Calculated properties

When Y2CoAu [P4/mmm] is calculated with DFT (r2SCAN), the average interband ε₂ between 800 and 2500 nm is 25.
We ran r2SCAN+U on MoBaF5 [P212121, orthorhombic] and found that its m(Mo) is 1.71 μB.
We ran DFT (r2SCAN) on MnNi15Zn4 [P4/mmm] and found that its ωp is 4.24 eV, its Fermi velocity vF (rms) is 3.47 ×10⁵ m/s, its figure of merit ρ0λ is 11.5 ×10⁻¹⁶ Ω m², its minimum unscreened plasma frequency is 3.61 eV, its ħω_p (max) is 4.52 eV and its resistivity–mean free path product along the best axis is 9.89 ×10⁻¹⁶ Ω m².
When AlRuCoY2 [Imm2, orthorhombic] is calculated with DFT (r2SCAN), the logarithmic volume derivative of the magnetic moment is 3.76 and the hydrostatic bulk modulus is 93.2 GPa.
When Cs [P63/mmc, hexagonal] is calculated with DFT (r2SCAN), the number of interstitial electrons per formula unit is 0.02.
When ZnTaNbO6 [P-31c] is calculated with DFT (r2SCAN), the mh* (ab plane) is 3.6 mₑ and the effective hole mass along the crystallographic c axis is 1.1 mₑ.
We ran DFT (r2SCAN) on Zr7Mg [Fm-3m, cubic] and found that its ε2^inter(3 eV) is 16 and its ε2^inter(5 eV) is 6.6.
When Co2Ca3O7 [Cc, monoclinic] is calculated with r2SCAN+U, the number of electrons in occupied 3d states per Co atom is 6.9, the cobalt 3d band centre (filled states only, valence band top at zero) is -4.04 eV, the number of electrons in occupied 2p states per O atom is 5.1 and the oxygen 2p band centre (filled states only, valence band top at zero) is -2.25 eV.